DFT results

Compound; Case; Method; Remark; Result
freestanding Hf₀.₅Zr₀.₅O₂ membrane with (211) faces and 5 cation layers, derived from the antipolar orthorhombic Pbca polymorph; indices for lattice parameters 10.0, 5.2 and 5.1 Å, cation planes alternately Hf and Zr, ε_biaxial = -3%, pristine surfaces; r2SCAN+rVV10; not checked against measurements; "effective coordination number in cation layer 1, counted from the surface with the higher vacuum level 5.8; effective coordination number in cation layer 2, counted from the surface with the higher vacuum level 6.8; effective coordination number in cation layer 3, counted from the surface with the higher vacuum level 6.7; effective coordination number in cation layer 4, counted from the surface with the higher vacuum level 6.8; effective coordination number in cation layer 5, counted from the surface with the higher vacuum level 5.8"
slab model of the orthorhombic Pca21 ZrO₂ (011) surface (free-standing, 8 cation layers); 38 Å² surface cell with 3 O chemisorbed on each side in a peroxide configuration, polar along [001]; r2SCAN+rVV10; not checked against measurements; CN_eff (cation layer 1 from the polarization's positive face) 6.6
nonpolar o-phase (Pbcn) HfO₂ (010) film with 6 layers of metal ions and vacuum on both sides; reference cell for hkl: 4.9 × 5.7 × 5.2 Å, adsorbate loading per face: 1 H₂O per 25 Å²; r2SCAN+rVV10; "not checked against measurements; it may have no barrier to the lower form; only metastable"; "effective CN in cation plane 1, numbered from the surface inward and averaged over both faces 5.2; effective CN in cation plane 2, numbered from the surface inward and averaged over both faces 5.8; effective CN in cation plane 3, numbered from the surface inward and averaged over both faces 5.9"